First-principles data

* CoPZr [Pnma, #62], after r2SCAN structural relaxation, unit cell with b < a < c: GGA-PBEsol ballistic conductance per area (across the (111) plane) 0.0716 ×10¹⁵ S/m²
* LaNi [Cmcm, #63], r2SCAN cell and atomic positions, with b > c > a: HSE ballistic conductance per area (across the (001) plane) 0.742 ×10¹⁵ S/m², ballistic conductance per area (across the (100) plane) 0.575 ×10¹⁵ S/m², ballistic conductance per area (across the (010) plane) 0.445 ×10¹⁵ S/m², ballistic conductance per area (across the (110) plane) 0.566 ×10¹⁵ S/m², ballistic conductance per area (across the (101) plane) 0.688 ×10¹⁵ S/m², ballistic conductance per area (across the (011) plane) 0.705 ×10¹⁵ S/m²
* Cr3Si-type Mo3Si: r²SCAN (remark: not checked against measurements) ballistic conductance per area (across the (001) plane) 0.804 ×10¹⁵ S/m², ballistic conductance per area (across the (110) plane) 0.767 ×10¹⁵ S/m², ballistic conductance per area (across the (111) plane) 0.766 ×10¹⁵ S/m², ballistic conductance per area (mean over all planes) 0.781 ×10¹⁵ S/m²
* NbNiP [Pnma, #62], after r2SCAN structural relaxation, unit cell with b < a < c: GGA-PBEsol ballistic conductance per area (across the (001) plane) 0.213 ×10¹⁵ S/m², ballistic conductance per area (across the (100) plane) 0.186 ×10¹⁵ S/m², ballistic conductance per area (across the (010) plane) 0.183 ×10¹⁵ S/m², ballistic conductance per area (across the (110) plane) 0.187 ×10¹⁵ S/m², ballistic conductance per area (across the (101) plane) 0.207 ×10¹⁵ S/m², ballistic conductance per area (across the (011) plane) 0.191 ×10¹⁵ S/m²
* InLa2Ni2 [P4/mbm, #127], r2SCAN-optimized geometry: r2SCAN + spin-orbit coupling ballistic conductance per area (across the (001) plane) 0.501 ×10¹⁵ S/m², ballistic conductance per area (across the (100) plane) 0.399 ×10¹⁵ S/m², ballistic conductance per area (across the (110) plane) 0.415 ×10¹⁵ S/m², ballistic conductance per area (across the (101) plane) 0.504 ×10¹⁵ S/m², ballistic conductance per area (across the (111) plane) 0.502 ×10¹⁵ S/m²
* Ga5Zr3 [Cmcm, #63], after r2SCAN structural relaxation, unit cell with b < a < c: HSE ballistic conductance per area (across the (001) plane) 0.341 ×10¹⁵ S/m², ballistic conductance per area (across the (100) plane) 0.304 ×10¹⁵ S/m², ballistic conductance per area (across the (010) plane) 0.303 ×10¹⁵ S/m², ballistic conductance per area (across the (110) plane) 0.305 ×10¹⁵ S/m², ballistic conductance per area (across the (101) plane) 0.327 ×10¹⁵ S/m², ballistic conductance per area (across the (011) plane) 0.326 ×10¹⁵ S/m²
* half-Heusler MgPdSb [F-43m, #216], r2SCAN-optimized geometry: GGA-PBEsol ballistic conductance per area (across the (001) plane) 0.656 ×10¹⁵ S/m², ballistic conductance per area (across the (110) plane) 0.641 ×10¹⁵ S/m², ballistic conductance per area (across the (111) plane) 0.672 ×10¹⁵ S/m²
* CaCu4In [F-43m, #216]: HSE (remark: not checked against measurements) ballistic conductance per area (across the (001) plane) 0.626 ×10¹⁵ S/m², ballistic conductance per area (across the (110) plane) 0.677 ×10¹⁵ S/m², ballistic conductance per area (across the (111) plane) 0.671 ×10¹⁵ S/m², ballistic conductance per area (mean over all planes) 0.658 ×10¹⁵ S/m²
* AlCTa2 MAX phase, r2SCAN-optimized geometry: r2SCAN + spin-orbit coupling ballistic conductance per area (across the (0001) plane) 0.214 ×10¹⁵ S/m², ballistic conductance per area (across the (10-10) plane) 0.622 ×10¹⁵ S/m², ballistic conductance per area (across the (11-20) plane) 0.642 ×10¹⁵ S/m², ballistic conductance per area (across the (10-11) plane) 0.614 ×10¹⁵ S/m²
* Ni2GeP [Pbcm], r2SCAN structure, axes c < b < a: r²SCAN ballistic conductance per area (across the (111) plane) 0.718 ×10¹⁵ S/m²
* CaInRh [Pnma, #62], after r2SCAN structural relaxation, unit cell with b < a < c: r2SCAN + spin-orbit coupling ballistic conductance per area (across the (001) plane) 0.449 ×10¹⁵ S/m², ballistic conductance per area (across the (100) plane) 0.433 ×10¹⁵ S/m², ballistic conductance per area (across the (010) plane) 0.504 ×10¹⁵ S/m², ballistic conductance per area (across the (110) plane) 0.524 ×10¹⁵ S/m², ballistic conductance per area (across the (101) plane) 0.431 ×10¹⁵ S/m², ballistic conductance per area (across the (011) plane) 0.515 ×10¹⁵ S/m²
* Al2ILa2 [P63/mmc, #194], r2SCAN-optimized geometry: LAK (remark: without dispersion, so weakly bound layers or chains may lie too far apart) ballistic conductance per area (across the (0001) plane) 0.0891 ×10¹⁵ S/m², ballistic conductance per area (across the (10-10) plane) 0.298 ×10¹⁵ S/m², ballistic conductance per area (across the (11-20) plane) 0.305 ×10¹⁵ S/m², ballistic conductance per area (across the (10-11) plane) 0.292 ×10¹⁵ S/m²